Computed values

r²SCAN gives a Ga atom (bonded to 4 O; 3.28 Å from the defect) at an O vacancy holding two H (charge +2; as one H on metal and a hydroxyl; the missing O was bonded to 1 In, 1 Ga and 1 Zn; nearest metals Zn at 1.9 Å, In at 2.1 Å, Ga at 2.7 Å, Zn at 3.4 Å and Zn at 3.4 Å) in InGaZnO4 in a low-density amorphous state at 5.53 g/cm³ (remark: not checked against measurements; a learned potential made the glass; without the cell's charged background, about 0.2 eV higher per unit of positive charge; with the core hole its sign may differ) an initial-state Ga 1s binding energy relative to the average for gallium in the defect-free film of -0.05 eV and a Ga 1s BE shift (initial state only, same atom, defective minus pristine) of 0.10 eV.

r²SCAN predicts that a Ga atom (neighbours O at 1.85, 1.89, 1.95 and 2.02 Å; H at 1.64 Å; nearest metal Ga at 3.17 Å; 1.64 Å from the defect) at interstitial H (charge -1; as H on metal; nearest metals Ga at 1.6 Å, Ga at 1.7 Å, Ga at 2.5 Å, Ga at 2.6 Å and Ga at 3.2 Å) in glassy Ga2O3 (remark: not checked against measurements; a learned potential made the glass; usually not the lowest form at this charge; without the cell's charged background, about 0.2 eV higher per unit of positive charge; with the core hole its sign may differ) has an initial-state Ga 1s binding energy relative to the average for gallium in the defect-free film of -0.08 eV and a Ga 1s BE shift (initial state only, same atom, defective minus pristine) of -0.19 eV.

r²SCAN predicts that a Ga atom (neighbours O at 1.82, 1.83 and 1.85 Å; H at 1.67 Å; nearest metal Zn at 2.97 Å; 1.67 Å from the defect) at an O vacancy holding one H (charge -1; as H on metal; the missing O was bonded to 1 Ga and 2 Zn; nearest metals Ga at 1.8 Å, Zn at 2.0 Å, Zn at 2.6 Å, Zn at 3.2 Å and Zn at 3.7 Å) in In-Ga-Zn oxide (amorphous, 1:1:2 metal atomic ratio) (remark: not checked against measurements; a learned potential made the glass; it may ionize in a larger cell; metals trap two of the electrons, and in HSE06 such forms are almost never as stable as charge +1; includes a lasting rearrangement of the glass; without the cell's charged background, about 0.2 eV higher per unit of positive charge; with the core hole its sign may differ) has an initial-state Ga 1s binding energy relative to the average for gallium in the defect-free film of 0.54 eV and a Ga 1s BE shift (initial state only, same atom, defective minus pristine) of 0.67 eV.

r²SCAN predicts that a Ga atom (bonded to 4 O; 3.60 Å from the defect) at an O vacancy holding two H (charge 0; as two H on metals; the missing O was bonded to 2 In, 1 Ga and 1 Zn; nearest metals In at 1.8 Å, Ga at 2.1 Å, Zn at 2.4 Å, In at 2.4 Å and In at 3.4 Å) in In-Ga-Zn oxide (amorphous, 2:3:1 metal atomic ratio) (remark: not checked against measurements; a learned potential made the glass; with the core hole its sign may differ) has an initial-state Ga 1s binding energy relative to the average for gallium in the defect-free film of 0.08 eV and a Ga 1s BE shift (initial state only, same atom, defective minus pristine) of -0.06 eV.